HSE03 run on SnGeSb2SeTe4 [Cm, no. 8] (remark: doubtful: it includes the strain energy of another functional's geometry) finished: alloy formation enthalpy from the Cm parent compounds Ge2Sb2SeTe4 and Sn2Sb2SeTe4 = 11.48 meV/atom